First-principles data

formula	symmetry	system	functional	lattice volume expansion due to a single copper interstitial [Å^3]	Cu-induced change in net cell magnetic moment (one atom added) [μB]
monoclinic Ta$_{3}$YN$_{6}$	P2$_{1}$/m, monoclinic	$\mathrm{Cu_{i}}$ defect	r²SCAN	14.8	0.00
Bi2Mg4O9	P-3c1	interstitial Cu	r²SCAN	13.7	0.00
Ni13Pd2	P-1	interstitial Cu	r²SCAN	12.6	-0.37
cubic In$_{4}$As$_{3}$P	P$\bar{4}$3m, cubic	$\mathrm{Cu_{i}}$ defect	r²SCAN+rVV10	14.1	0.00
anti-bixbyite zinc nitride	-	$\mathrm{Cu_{i}}$ defect	r²SCAN	15.2	0.00
rhombohedral silver tantalate (AgTaO$_{3}$)	R$\bar{3}$c, rhombohedral	$\mathrm{Cu_{i}}$ defect	r²SCAN	12.2	0.00